Calculated properties

SnSiGe₂ in #160; PET-OMAD-S (machine-learned potential); energy measured from that of the P3m1 ordering with an unlike-pair fraction of 33%: 0.422 meV atom⁻¹